Simulation summary

We ran r²SCAN+U on trigonal Br$_6$CsTlU (P$\bar{3}$1c) and found that its 300 K effective density of valence-band states N$_V$ is 1.6e+20 cm^-3, its energy separation to the next valence band of the same spin is 0.00 eV and its splitting between the highest spin-up and highest spin-down valence states is 0.68 eV. We ran r²SCAN+U on monoclinic FrMnF$_4$·2H$_2$O (C2/c) and found that its 300 K effective density of valence-band states N$_V$ is 3.4e+20 cm^-3, its energy separation to the next valence band of the same spin is 0.02 eV and its splitting between the highest spin-up and highest spin-down valence states is 1.58 eV. We ran r²SCAN on orthorhombic Ca$_2$NpS$_4$ (Pbam) and found that its 300 K effective density of valence-band states N$_V$ is 6.7e+19 cm^-3, its energy separation to the next valence band of the same spin is 0.14 eV and its splitting between the highest spin-up and highest spin-down valence states is 0.86 eV. When orthorhombic Ba$_3$CaCuO$_{17}$Si$_6$ (Ama2) is calculated with r²SCAN, the 300 K effective density of valence-band states N$_V$ is 6.9e+20 cm^-3, the energy separation to the next valence band of the same spin is 0.00 eV and the splitting between the highest spin-up and highest spin-down valence states is 0.78 eV.